Simulation summary

DFT-PBEsol run on Ca2Cu3Sn (R-3m) finished: heat of formation = -0.2 eV/atom
SCAN run on tetragonal Mn-Au-Ni compound MnAuNi (I4mm) (remark: not the ground state; doubtful: it includes the strain energy of another functional's geometry) finished: heat of formation = -0.2 eV/atom
DFT (LDA) run on Ti4CN3 (Cmmm) (remark: doubtful: it includes the strain energy of another functional's geometry) finished: heat of formation = -1.9 eV/atom
DFT-HSE06 run on Zn2SbTe (Amm2) finished: heat of formation = -0.1 eV/atom
AM05 run on monoclinic Au-Sn-Cu-In compound Au2SnCuIn2 (C2) (remark: doubtful: it includes the strain energy of another functional's geometry) finished: heat of formation = 0.0 eV/atom
DFT-PBEsol run on Be3Zn2Te5 (R3m) finished: heat of formation = -0.3 eV/atom
DFT-PBEsol run on tetragonal titanium carbide (Ti4C5) (I4/m) finished: heat of formation = -0.1 eV/atom
DFT-PBEsol run on orthorhombic barium zinc bismuth phosphide (Ba2Zn4BiP3) (C222) finished: heat of formation = -0.4 eV/atom